First-principles data

Compound	Space group	Case	Theory	Remark	Result
ordered CdTe₀.₅Se₀.₂₅S₀.₂₅	I-42m, No. 121	Fᵢ center	r²SCAN+rVV10, against HSE06's band edges	-	defect's donor level, below the conduction-band bottom 1.29 eV
CuZn₂AlSe₄	I-42m, No. 121	Siᵢ center	r²SCAN, against HSE06's band edges	-	defect's donor level, below the conduction-band bottom 1.09 eV; defect's acceptor level, above the valence-band top 2.03 eV; defect's deepest level, from the nearer band edge 1.09 eV
cubic SrTiO3	Pm-3m	interstitial Li	a hydrogen-like model (on r²SCAN's band mass)	a hydrogen-like estimate	defect's donor level, below the conduction-band bottom 0.00 eV; defect's deepest level, from the nearer band edge 0.00 eV
BaTa₂O₆	P-31m, No. 162	v_Ba center	r²SCAN, against HSE06's band edges	-	defect's donor level, below the conduction-band bottom 4.72 eV